Calculated properties

formula & space group & case & method & remark & result \\
\hline
Be$_4$MgSe$_4$Te & Imm2 & - & HISS & - & calculated band gap 2.31 eV \\
NbTi$_3$Sb$_2$P$_2$ & P3m1 & - & MS-B86bl & - & density of states within about 0.2 eV of the Fermi level 0.415 states/eV per atom \\
Ag$_3$SbS$_2$Te$_2$ & C2 & - & PBEsol & - & bulk modulus 34 GPa \\
Ga2IClBr4 & P1 & - & evGW0@PBEsol & - & calculated band gap 3.83 eV \\
TaPd & P4/nmm & - & LDA & - & volume 15.7 Å³ per atom \\
Ta$_2$AlC MAX phase & P6$_3$/mmc & +2.4% (10$\bar{1}$0) biaxial strain & PET-OMAD-S (machine-learned potential) & - & lowest optical phonon at the zone centre (negative if imaginary) 54.38 cm⁻¹ \\
L12 CrPd$_3$ & - & -1.5% strain along the [001] axis, no transverse cell relaxation & MS0 & - & net magnetic moment 0.00 μB per atom \\
cubic barium titanate & - & - & SevenNet-l3i5 (machine-learned potential) & - & highest zone-centre vibration of the computed cell 715.1 cm⁻¹ \\
AgRuAu$_2$ & I$\bar{4}$m2 & - & LDA (VWN) & - & net magnetic moment 0.38 μB per atom \\
Al$_4$AsSbBi$_2$ & P2/m & P = 2 GPa & HSE06 & - & volume 22.5 Å³ per atom \\
Ti (titanium) & Fddd & - & PBEsol+DMFT & - & largest lasting moment of a d shell in the paramagnet 0.304 μB; largest instantaneous moment of a d shell 1.706 μB; mass enhancement of the quasiparticles 1.287 \\
Zr$_3$As & Pm$\bar{3}$n & - & PBEsol & doubtful & electron-phonon coupling constant λ 1.656; electrons' mean free path at 300 K 0.943 nm \\